crystal & case & functional & remark & binding energy of the Ru 3d5/2 photoemission line (zero at the Fermi level, calibrated using one measured line) [eV] & Ru 3d5/2 CLS relative to the substrate component [eV] \\
\hline
Ru(0001) (clean surface) & surface Ru atom (bonded to 9 Ru, and to Al of the adsorbate; level with the adsorbate-free surface's top heavy atom; one of 3 alike) beside the adsorbed product of the step AlMe2* → AlMe* + Me* (earlier: AlMe3 monomer dissociates at its bond to Me), adsorption density 0.99 nm⁻² & RPBE ΔSCF on r2SCAN+rVV10 geometries & its lab check passed, but had no case like this; one Me had left the Al atom beforehand, which the equation doesn't show; the product may have lower forms & 279.62 & -0.38 \\